Calculated properties

formula, space group, system, functional, remark, ΔE_sub [eV]
hexagonal WSiC2, "P6_3mc, no. 186", "Nb on the W site, 1/8 substitution", r2SCAN, -, -0.92
orthorhombic Ga2OSTe, "Imm2, no. 44", "As on the Te site (site 2 of 2), 1/6 substitution", PBE, doubtful: it includes the strain energy of another functional's geometry, 1.24
tetragonal Ta3Al5, "P4/mmm, no. 123", "Si on the Al site (next to 6 Al and 6 Ta), 1/20 substitution", LDA, doubtful: it includes the strain energy of another functional's geometry, 0.21
Ti4GaAl3, Pmmm, "Nb substituting for Ti, 1 in 16", AM05, doubtful: it includes the strain energy of another functional's geometry, 0.21
monoclinic In2GaAl3N6, "Cm, no. 8", "C on the N site (next to 3 Al and 1 In), 1/18 substitution", PBEsol+D3(BJ), doubtful: it includes the strain energy of another functional's geometry, 5.00
La3Si2, P4/mbm, "In substituting for Si, 1 in 12", PET-OMAD-S (machine-learned potential), -, 0.62
rhombohedral Ge3Si5, "R3m, no. 160", "Bi on the Ge site (site 2 of 3), 1/12 substitution", PET-MAD-S 1.6 (machine-learned potential), -, 1.54
hexagonal BiTaSe4, "P-6m2, no. 187", "Mg on the Bi site, biaxial ε∥ = -1.5% on (0001), doping level 1/4", rev-vdW-DF2, doubtful: it includes the strain energy of another functional's geometry, -1.72
LiBiCl6, R-3, "Zn substituting for Li, 1 in 4", SevenNet-l3i5+D3(BJ) (machine-learned potential), -, 0.25
monoclinic ScCu3In2O6, "C2/m, no. 12", "N on the O site (site 1 of 2), 1/18 substitution", SevenNet-l3i5+D3(BJ) (machine-learned potential), -, 3.58
monoclinic In3Al2P2As3, "Cm, no. 8", "Pb on the In site (next to 1 As and 3 P), 1/9 substitution", LDA, doubtful: it includes the strain energy of another functional's geometry, 1.47
rhombohedral Y2CO, "R-3m, no. 166", "Cl on the O site, 1/7 substitution", LDA, doubtful: it includes the strain energy of another functional's geometry, 3.28
cubic MgHgIn4S8, "F-43m, no. 216", "Zn on the Hg site, 1/4 substitution", r2SCAN, -, -1.33
InB2PAs2, P3m1, "Zn substituting for B (next to 4 As), 1 in 8", r2SCAN, -, -0.43
trigonal Sn2GeSi, "P3m1, no. 156", "In on the Sn site (next to 4 Ge), 1/16 substitution", SevenNet-l3i5 (machine-learned potential), -, 0.33
Cs2TiPS, P2/m, "Se substituting for P, 1 in 5", PBE, -, -0.76
orthorhombic In2Ga4P3Sb3, "Pmm2, no. 25", "Cd on the In site, 1/4 substitution", r2SCAN, -, 0.32
orthorhombic TiSnS4, "Imma, no. 74", "Bi on the Sn site, 1/6 substitution", PET-OMat-S (machine-learned potential), -, 0.68
monoclinic LuSc2N3, "C2/m, no. 12", "Sn on the Lu site, 1/5 substitution", PBE, -, 4.54
tetragonal Pb2ZrTiO6, "P4mm, no. 99", "F on the O site (next to 1 Zr), 1/24 substitution", PBEsol, doubtful: it includes the strain energy of another functional's geometry, -0.43
monoclinic InAl4Sb5, "Cm, no. 8", "Si on the Sb site (site 2 of 5), 1/15 substitution", r2SCAN, doubtful, 1.30
Na3Sn, I4/mmm, "Bi substituting for Sn, 1 in 8", PBEsol, -, -0.65
Co2FeAl, Fm-3m, "Mn substituting for Fe, 1 in 8", PBEsol, -, -0.06
monoclinic HfZrGe2O8, "C2, no. 5", "Sb on the Ge site (site 2 of 2), 1/4 substitution", r2SCAN, -, 2.89
1T-SnSe2, "P-3m1, no. 164", "Br on the Se site, 1/18 substitution", PBE+D3(BJ), doubtful, -0.75
monoclinic Ag4PdCuSn2, "Pm, no. 6", "Au on the Pd site, 1/4 substitution", PET-MAD-S 1.6 (machine-learned potential), -, 0.54
orthorhombic ThAu2Al2, "Cmme, no. 67", "Cu on the Au site (5-fold site), 1/12 substitution", r2SCAN, -, 0.96
triclinic Pb3S2Se, "P-1, no. 2", "As on the S site (site 3 of 3), 1/12 substitution", PBE, doubtful: it includes the strain energy of another functional's geometry, 1.56
rhombohedral CSi3, "R3m, no. 160", "B on the Si site (next to 1 C), 1/21 substitution", PBE, -, -1.02
RuNiAl4, R-3m, "Co substituting for Ru, 1 in 4", SevenNet-0 (machine-learned potential), -, -0.12
tetragonal Sc3AlN4, "I4/mmm, no. 139", "Zr on the Sc site (site 2 of 2), 1/12 substitution", PET-MAD-S 1.6+D3(BJ) (machine-learned potential), -, 0.41
tetragonal CuAlSi2N4, "I-4, no. 82", "Pb on the Al site, 1/4 substitution", MACE-MPA-0 (machine-learned potential), -, 5.26